Computed values

Sr2CrRuO6 (space group R-3) (double counting: following, kelvin: 600) was studied in PBEsol+DMFT at 600 K, where its magnetic ions' share of the states at the poorer edge of that gap equals 41 %.
KNiO2 (space group C2/m) (double counting: following, kelvin: 600) was studied in PBEsol+DMFT at 600 K, where its magnetic ions' share of the states at the poorer edge of that gap equals 48 %.
Within PBEsol+DMFT at 600 K, Na2NiAlO4 (space group C2/m) (double counting: following, kelvin: 600) is found to have a magnetic ions' share of the states at the poorer edge of that gap of 0.0 %.
Within PBEsol+DMFT at 600 K, monoclinic Na4NiSbO6 (space group No. 5) (double counting: following, kelvin: 600) is found to have a magnetic ions' share of the states at the poorer edge of that gap of 0.0 %.